{"formula": "Sn₂ZnMgO₆", "sg": "R3", "xc": "PBEsol", "calculated band gap [eV]": 1.92}
{"formula": "Bi4Ti3O12", "sg": "C2/m", "case": "at 4 GPa", "xc": "HSEsol", "calculated band gap [eV]": 3.21, "observed": "Bi4Ti3O12 (phase not stated) at ambient pressure: band gap 2.9 eV"}